Crystal & Space group & Method & Result \\
\hline
orthorhombic HfPd & Cmcm, no. 63 & r²SCAN & mean Bader basin volume (Hf) 14.3 Å³; mean Bader basin volume (Pd) 22.6 Å³ \\
monoclinic SrIn2USe4 & P2/m, no. 10 & r2SCAN+rVV10 & mean electron effective mass 2.60 electron masses \\
trigonal Ba3InTe2O9 & P-3m1, no. 164 & r²SCAN & daylight through a 10 nm film 68 %; width of hyperbolic range 0.00 eV; mean interband ε2 from 800 to 2500 nm 0.72 \\
Zr2NiRuBi2 & I-42d & r²SCAN & electrons per atom (filled shells, Bi 6s) 1.6; band centre from the valence band top (filled shells, Bi 6s) -11.50 eV; electrons per atom (filled shells, Bi 6p) 3.6; band centre from the valence band top (filled shells, Bi 6p) -3.35 eV \\
monoclinic C14H18I2N2P2 & P21, no. 4 & r2SCAN+rVV10 shifted to the HSE06 gap & refractive index at long wavelengths 2.04; electronic permittivity 4.14; refractive index at 589 nm 2.24; birefringence at long wavelengths 0.324; birefringence at 589 nm 0.533; Abbe number 4.1 \\
monoclinic NbB5O10 & P21/c, no. 14 & r²SCAN & mean electron effective mass 7.90 electron masses \\
orthorhombic Nb2Ni2Al & Cmmm, no. 65 & r²SCAN & shear modulus 72.7 GPa; Young's modulus 193 GPa; Poisson ratio 0.33; density 7.71 g/cm³; hydrostatic bulk modulus 184 GPa; universal anisotropy index 0.87 \\
tetragonal BaMg6Ge2 & P4/mmm, no. 123 & r²SCAN & interband ε2 (0.5 eV) 33; interband ε2 (0.75 eV) 31; interband ε2 (1 eV) 36; interband ε2 (1.25 eV) 26; interband ε2 (1.5 eV) 28; interband ε2 (2 eV) 27 \\